| Formula | Symmetry | Functional | Magnetic moment [Bohr magnetons per atom] |
|---|---|---|---|
| Ba8Bi4O17 | No. 8 | r2SCAN+rVV10 | 0.00 |